Computed values

Mg<sub>4</sub>Zn<sub>8</sub>S<sub>11</sub>N [Cm] by HSE06 => calculated widest band gap in the vicinity of the Fermi level 3.295 eV, calculated energy separation between the highest filled and lowest empty states 0.000 eV
ordered CdS<sub>0.625</sub>Te<sub>0.375</sub> [Cm], neutral V<sub>S</sub> center (site 2 of 5), 32 atoms per supercell by PBEsol => calculated widest band gap in the vicinity of the Fermi level 0.349 eV, calculated energy separation between the highest filled and lowest empty states 0.349 eV
NaMoTl2F6 [Fm-3m] by DD-r²SCANH => calculated widest band gap in the vicinity of the Fermi level 4.689 eV, calculated energy separation between the highest filled and lowest empty states 4.689 eV, highest spin magnetic moment among all atomic sites 2.020 Bohr magnetons
NaH<sub>3</sub>N<sub>2</sub>C<sub>2</sub>O<sub>3</sub> [P2<sub>1</sub>/m] by HISS => calculated widest band gap in the vicinity of the Fermi level 3.725 eV, calculated energy separation between the highest filled and lowest empty states 3.725 eV